{"formula": "one K atom on a free-standing pristine SnS₂ monolayer with the octahedral 1T structure", "case": "relaxed adsorption geometry", "xc": "r²SCAN+rVV10", "remark": "the spin state depends on the k-mesh", "Hirshfeld moment of K [μB]": 0.01, "net spin moment [μB]": 1}
{"formula": "one K atom on a free-standing pristine PtSe₂ monolayer with the octahedral 1T structure", "case": "relaxed adsorption geometry", "xc": "r²SCAN+rVV10", "remark": "the spin state depends on the k-mesh", "Hirshfeld moment of K [μB]": 0.04, "net spin moment [μB]": 1}
{"formula": "lone K atom on a substrate-free pristine 1H-MoSe₂ single layer", "case": "relaxed adsorption geometry", "xc": "r²SCAN+rVV10", "remark": "the spin state depends on the k-mesh", "Hirshfeld moment of K [μB]": 0.00, "net spin moment [μB]": 1}
{"formula": "K single atom + V_S(top) in free-standing 1T-ZrS₂ monolayer", "case": "at its most stable site", "xc": "r²SCAN+rVV10", "remark": "the spin state depends on the k-mesh", "Hirshfeld moment of K [μB]": 0.00, "net spin moment [μB]": 1}
{"formula": "one K atom on free-standing pristine monolayer InSe", "case": "where it lands", "xc": "r²SCAN+rVV10", "remark": "the spin state depends on the k-mesh", "Hirshfeld moment of K [μB]": 0.01, "net spin moment [μB]": 1}